1. Li9Si2B2 (P-3m1): DFT (PBE) ΔEf -0.14 eV/atom
2. ThCN (C2/m, No. 12): r2SCAN meta-GGA G-modulus 37 GPa, Young's modulus 99 GPa
3. barium arsenide Ba2As (R-3m, No. 166): r2SCAN+rVV10 mass per unit volume 3.69 g/cm³
4. potassium yttrium copper sulfide KY2CuS4 (Cmcm, No. 63): r2SCAN+rVV10 G-modulus 36 GPa, Young's modulus 90 GPa
5. Ce2SbAs (R-3m): r2SCAN+rVV10 (remark: the magnetic order is undecided) highest magnetic moment on any atom 0.97 Bohr magnetons, volume magnetization μ0M 0.00 T, absolute value of the spin polarization at EF 0.0 %, energy gain of the FM state over the most stable alternative spin configuration -1 meV per magnetic atom
6. scandium rhenium oxide Sc6ReO12 (R-3, No. 148): r2SCAN meta-GGA volume per atom 11.3 Å3/atom
7. Ce-Fe-Pd compound CeFe6Pd9 (R-3m, No. 166): r2SCAN meta-GGA ΔEf -0.22 eV/atom
8. iron ruthenium chloride FeRuCl6 (P312, No. 149): r2SCAN+U+rVV10 highest magnetic moment on any atom 4.00 Bohr magnetons, volume magnetization μ0M 0.00 T, energy gain of the FM state over the most stable alternative spin configuration -9 meV per magnetic atom
9. GdInI (P-3m1): r2SCAN+rVV10 net magnetic moment μ 0.00 Bohr magnetons per atom
10. lanthanum nickel phosphide LaNi2P2 (I4/mmm, No. 139): r2SCAN meta-GGA K0 101 GPa
11. ScHSe (P-6m2, No. 187): derived from diffusion Monte Carlo on cohesion (with LDA's fixed nodes, against r2SCAN) reduction in cohesive energy by diffusion Monte Carlo 0.06 eV/atom
12. 1T-Nb2CS2 (P-3m1, No. 164): r2SCAN+rVV10 ΔEf -1.05 eV/atom
13. cesium thallium tantalum sulfide CsTl2TaS4 (P-42c, No. 112): HSE06 hybrid DFT calculated E_gap 3.21 eV
14. Li3SbSe3 (P63, No. 173): DFT (PBE) mass per unit volume 3.20 g/cm³, formation energy with respect to competing phases 45 meV per atom, cohesive energy 3.06 eV/atom
15. Na2CaAl2Si2B12 (I4/mmm, No. 139), spin-restricted: r2SCAN meta-GGA volume per atom 12.3 Å3/atom
16. nickel beryllium boride NiBe5B (P4/mmm, No. 123): r2SCAN meta-GGA K0 156 GPa